According to HSE06 on r2SCAN geometries, an extra Sb atom in hydrogenated amorphous silicon carbide (SiC:H) with 42% H (mean over cells' lowest sites) (remark: not checked against measurements; the glass is a bond-switching model) has a trap level Et − Ev (+/0) of 1.17 eV and a trap level Et − Ev (0/-) of 2.34 eV.